Q: What does PET-OMat-S+D3(BJ) (machine-learned potential) give for LiSr2CuO4 (P4/mmm)?
A: The bulk modulus is 99 GPa.

Q: What does SevenNet-0 (machine-learned potential) give for K2PdSe2 (Cmc21)?
A: The bulk modulus is 24 GPa.

Task: estimate the PET-OMat-S (machine-learned potential) result for AuAgCuZn (F-43m).
Answer: bulk modulus 112 GPa

Task: estimate the hybrid DFT (HSE06) result for Y2PtP (Amm2).
Answer: bulk modulus 106 GPa

Q: What does PET-MAD-S 1.6 (machine-learned potential) give for Cd3HgS3Te (Pmm2)?
A: The bulk modulus is 53 GPa.

Q: What does DFT (PBEsol) give for BaCaAs12 (Pm)?
A: The bulk modulus is 39 GPa.

Q: What does PET-OMat-S (machine-learned potential) give for MgPb2SnS4 (P2/m)?
A: The bulk modulus is 56 GPa.

Q: What does DFT (PBEsol) give for La2AgAl7 (P4mm)?
A: The bulk modulus is 79 GPa.

Task: estimate the PET-OMAD-S (machine-learned potential) result for Al5InAs6 (P-31m).
Answer: bulk modulus 83 GPa

Q: What does SevenNet-l3i5 (machine-learned potential) give for CdAl2O4 (P-42m)?
A: The bulk modulus is 100 GPa.

Task: estimate the DFT (PBEsol) result for Os4Al3Si (P4/mmm).
Answer: bulk modulus 265 GPa

Q: What does DFT (PBEsol) give for Sc3VRu4 (P4/mmm)?
A: The bulk modulus is 180 GPa.

Q: What does PET-OMAD-S (machine-learned potential) give for CaBiN (Pmmn)?
A: The bulk modulus is 53 GPa.

Q: What does HSE12 give for PdAuIn2 (P-3m1)?
A: The bulk modulus is 90 GPa.

Q: What does DFT (LDA) give for HgZnSTe (I212121)?
A: The bulk modulus is 61 GPa.

Task: estimate the DFT (PBEsol) result for Ir4RhAl5 (P4/m).
Answer: bulk modulus 240 GPa

Experiment gives Si (Si-III (bc8), Ia-3) a bulk modulus of 117 GPa (pressure derivative fixed at 5, compression).
Q: What does PET-OMAD-S (machine-learned potential) give for Si-III (under an applied pressure of 2 GPa)?
A: The bulk modulus is 94 GPa.

Task: estimate the MACE-MPA-0 (machine-learned potential) result for MgIn4GaO8 (R3m).
Answer: bulk modulus 122 GPa

Q: What does hybrid DFT (HSE06) give for Y3S2 (R-3m)?
A: The bulk modulus is 76 GPa.

Task: estimate the DFT (PBEsol) result for NaLuP2O6 (R3).
Answer: bulk modulus 29 GPa

Task: estimate the DFT (PBEsol) result for SrScZn2Ga2 (P-3m1).
Answer: bulk modulus 62 GPa

Task: estimate the rVV10 result for Hg2Br3I (Cm).
Answer: bulk modulus 14 GPa

Task: estimate the PET-OMat-S (machine-learned potential) result for Ti3MoRu2 (Cmmm).
Answer: bulk modulus 194 GPa

Task: estimate the SevenNet-0 (machine-learned potential) result for Sc5AlN6 (Pmmm).
Answer: bulk modulus 202 GPa

Q: What does AM05 give for AlNbO4 (I41md)?
A: The bulk modulus is 214 GPa.

Q: What does WC give for CsNaHgSe2 (I-4m2)?
A: The bulk modulus is 21 GPa.

Q: What does PET-OMat-S (machine-learned potential) give for ScTiPd2 (P4/mmm)?
A: The bulk modulus is 121 GPa.

Task: estimate the PET-OMAD-S (machine-learned potential) result for Nb5Sn (Cmmm).
Answer: bulk modulus 153 GPa

Q: What does DFT (PBEsol) give for MgFeGa (I4mm) (remark: not the ground state)?
A: The bulk modulus is 71 GPa.

Task: estimate the PET-OMat-S (machine-learned potential) result for MgCu2VTe4 (I-42m).
Answer: bulk modulus 47 GPa

Q: What does DFT (PBEsol) give for V5Pt (Cmmm)?
A: The bulk modulus is 224 GPa.

Task: estimate the PET-MAD-S 1.6 (machine-learned potential) result for RaPbTeO6 (P312).
Answer: bulk modulus 76 GPa